CrGa2 (P6/mmm) / LDA (remark: doubtful: it relaxed to a cell whose proportions differ from the given one's by over 8%) / lowest zone-center optical phonon frequency (negative if imaginary) 48.30 cm^-1
copper(II) molybdate (CuMoO4) (P2/c) / SevenNet-l3i5 (machine-learned potential) / lowest zone-center optical phonon frequency (negative if imaginary) 66.40 cm^-1
C14H20CuF12N2O2 (P2/c), at p = 1.5 GPa / r2SCAN+D3(BJ) / lowest zone-center optical phonon frequency (negative if imaginary) 37.90 cm^-1
Cs2TeCl4Br2 (I4/mmm) / PBEsol / lowest zone-center optical phonon frequency (negative if imaginary) 29.19 cm^-1 / average electronic part of the relative permittivity 3.664 / static refractive index n(0) averaged over directions 1.914 / optical birefringence (extraordinary minus ordinary) 0.099
RbK4CuSb2 (R-3m) / PET-MAD-S 1.6 (machine-learned potential) / lowest zone-center optical phonon frequency (negative if imaginary) 39.40 cm^-1
Ag2SnSbS4 (P2/m) / PET-OMat-S (machine-learned potential) / lowest zone-center optical phonon frequency (negative if imaginary) 50.00 cm^-1
Zn8SeTe7 (Pmm2) / PBEsol / lowest zone-center optical phonon frequency (negative if imaginary) 41.08 cm^-1
Lu2Cu2SrPbS6 (Amm2) / PBEsol / lowest zone-center optical phonon frequency (negative if imaginary) 29.85 cm^-1 / average electronic part of the relative permittivity 8.722 / static refractive index n(0) averaged over directions 2.953
Ru2As2TeSe (P-1) / PET-OMat-S (machine-learned potential) / lowest zone-center optical phonon frequency (negative if imaginary) 90.80 cm^-1
C6H4S4 (P21/c), at p = 3 GPa / PET-MAD-S 1.6+D3(BJ) (machine-learned potential) / lowest zone-center optical phonon frequency (negative if imaginary) -34.55 cm^-1
Ge6Si5C5 (Cm) / SevenNet-0 (machine-learned potential) / lowest zone-center optical phonon frequency (negative if imaginary) 61.61 cm^-1
Sr2ZrO2Se2 (I4/mmm) / PBEsol / lowest zone-center optical phonon frequency (negative if imaginary) 74.17 cm^-1 / average electronic part of the relative permittivity 6.455 / optical absorption threshold at 10 per micron 2.507 eV / reflectance (589 nm) 24.81 % / 589 nm refractive index 2.949 / extinction coefficient at 589 nm 0.307